Computed values

* clean InAs(110) surface, surface As atom (bonded to 3 In, and to Si of the adsorbate; 0.4 Å below the adsorbate-free surface's top heavy atom) beside the adsorbed product of the step SiH3(NiPr2) → SiH3* + NiPr2*, areal coverage of 0.64 per square nanometer: r2SCAN ΔSCF on r2SCAN+rVV10 geometries (remark: its lab check passed, but had no case like this; the product may have lower forms) ΔEB(As 3d5/2) relative to the substrate line 0.36 eV, As 3d5/2 initial-state shift vs. the substrate line 0.06 eV, final-state term of ΔEB(As 3d5/2) relative to the substrate peak 0.30 eV